DFT results

compound & symmetry & system & functional & remark & result \\
\hline
HfW2Si6 & C222 & - & HSE & - & cell volume per atom 14 A^3/atom \\
Hf$_4$Ge$_3$C & Pm-3m & - & GGA-PBEsol & - & cell volume per atom 18 A^3/atom \\
thallium arsenic selenide & R3m & at 1 GPa & HSE & without LO-TO splitting & highest Γ-point phonon frequency 251 cm^-1 \\
trigonal AlInWO6 & P312, #149 & -1% biaxial strain in the (10-10) plane & r²SCAN & - & static relative permittivity 26 \\
Al$_2$SrC$_2$ & P-3m1 & - & PET-OMAD-S (machine-learned potential) & - & lowest zone-center optical phonon frequency (negative if imaginary) 142.3 cm^-1 \\
ordered Nb$_{0.5}$Ta$_{0.5}$W$_{0.5}$Mo$_{0.5}$ & Pmmm & - & DFT-LDA & doubtful: it includes the strain energy of another functional's geometry & E$_{form}$ -0.1 eV per atom \\
Cu$_3$O & P-31m & - & MS-B86bl & doubtful: it includes the strain energy of another functional's geometry & E$_{form}$ -0.1 eV per atom \\
HfO2 & Pca21 & -1% biaxial strain in the (100) plane & r²SCAN & - & E$_{strained}$ − E$_{unstrained}$ 3.172 meV atom⁻¹; avg. in-plane stress (+ = tension) -4.568 GPa \\
Sn$_2$Cr & P6$_2$22 & - & r²SCAN & not the ground state & density ρ 7.148 g/cm^3; mean distance to the closest neighbouring atom 3.078 Å; lattice parameter along the a axis 5.380 Å; c-axis lattice parameter 8.046 Å; mean Sn-site bond distance (CN = 10) 3.105 Å \\
Mg$_2$SrTeO$_6$ & R-3 & - & HSE & - & bulk modulus B$_0$ 133 GPa \\
CuCoMo$_6$ & Pm-3 & - & BLYP & doubtful & highest spin moment of any atom 0.414 Bohr magnetons \\
InHf$_2$S & R3m & on the lattice of Ti2InS & r²SCAN & - & mean distance to the closest neighbouring atom 2.537 Å; mean Hf-site bond distance (CN = 3) 2.415 Å \\